Within SevenNet-0 (machine-learned potential), a neutral Al-on-Sc antisite (AlSc) in AlN$_3$Sc$_2$ (I4/mmm, no. 139) (30-atom cell, chemical potentials of the pure elements) is found to have a defect formation enthalpy ΔH$_f$ of 1.61 eV.

Within PBEsol, a neutral In vacancy in InP (I-4m2) (under +2% of biaxial strain in the (001) plane, 32-atom cell, In-rich) (remark: doubtful) is found to have a defect formation enthalpy ΔH$_f$ of 4.03 eV.

Within PBEsol, a neutral Mg-on-Cd antisite (MgCd) in ordered CaMg$_{0.5}$Cd$_{0.5}$NI (Cmm2, no. 35) (32-atom cell, chemical potentials of the pure elements) is found to have a defect formation enthalpy ΔH$_f$ of -1.28 eV.

Within PBEsol, a neutral Mg-site vacancy (VMg) (site 3 of 3) in Mg$_5$O$_6$Zn (Cmmm, no. 65) (24-atom cell, chemical potentials of the pure elements) is found to have a defect formation enthalpy ΔH$_f$ of 7.85 eV.

Within MACE-MPA-0 (machine-learned potential), the neutral Ge self-interstitial (Ge$_{i}$) in phenacite-type germanium nitride (28-atom supercell, Ge-rich conditions) is found to have a defect formation enthalpy ΔH$_f$ of 3.30 eV.

Within PBEsol, a neutral Si-site vacancy (VSi) in silica (Ima2, no. 46) (36-atom supercell, Si-rich conditions) is found to have a defect formation enthalpy ΔH$_f$ of 16.36 eV.

Within PBE, a neutral O-site vacancy (VO) in rutile tin dioxide (P4$_2$/mnm, no. 136) (24-atom supercell, Sn-rich conditions) is found to have a defect formation enthalpy ΔH$_f$ of 1.39 eV.

Within PBEsol, a neutral interstitial O atom (O$_{i}$) in beta-silicon nitride (28-atom supercell, N-rich conditions) is found to have a defect formation enthalpy ΔH$_f$ of 1.42 eV.

A neutral Ga-site vacancy (VGa) (site 2 of 2) in ordered Ga$_{0.5}$Al$_{0.5}$N (P3m1, no. 156) (32-atom cell, chemical potentials of the pure elements) was studied in PBEsol (remark: doubtful: it includes the strain energy of another functional's geometry), where its defect formation enthalpy ΔH$_f$ equals 7.35 eV.

Within PBE+D3(BJ), a neutral Cu-site vacancy (VCu) in Cu$_2$IN (I-4m2, no. 119) (36-atom cell, chemical potentials of the pure elements) (remark: doubtful: it includes the strain energy of another functional's geometry) is found to have a defect formation enthalpy ΔH$_f$ of 1.09 eV.

Within WC, a neutral N-site vacancy (VN) in indium nitride (F-43m, no. 216) (32-atom supercell, In-rich conditions) (remark: doubtful: it includes the strain energy of another functional's geometry) is found to have a defect formation enthalpy ΔH$_f$ of 1.41 eV.

Within r2SCAN, a neutral Te-on-Hg antisite (TeHg) (site 2 of 2) in Cd$_2$Hg$_3$S$_3$Te$_3$Zn (Cm, no. 8) (36-atom cell, chemical potentials of the pure elements) is found to have a defect formation enthalpy ΔH$_f$ of 1.86 eV.

Within MACE-MPA-0+D3(BJ) (machine-learned potential), a neutral S-site vacancy (VS) (site 2 of 3) in ordered MoS$_{1.5}$Se$_{0.5}$ (P3m1, no. 156) (24-atom cell, chemical potentials of the pure elements) is found to have a defect formation enthalpy ΔH$_f$ of 3.14 eV.

A neutral Se-site vacancy (VSe) (next to 2 Mo and 1 W) in ordered W$_{0.5}$Mo$_{0.5}$Se$_2$ (Pmma, no. 51) (24-atom cell, chemical potentials of the pure elements) was studied in rVV10, where its defect formation enthalpy ΔH$_f$ equals 2.87 eV.

A neutral As-on-Zn antisite (AsZn) in beta-As$_2$BaZn$_2$ (25-atom cell, chemical potentials of the pure elements) was studied in r2SCAN (remark: doubtful: it includes the strain energy of another functional's geometry), where its defect formation enthalpy ΔH$_f$ equals 2.72 eV.

Within AM05, a neutral N-site vacancy (VN) (site 2 of 4) in GeN$_4$Si$_2$ (P2$_1$/m, no. 11) (28-atom cell, chemical potentials of the pure elements) (remark: doubtful: it includes the strain energy of another functional's geometry) is found to have a defect formation enthalpy ΔH$_f$ of 3.35 eV.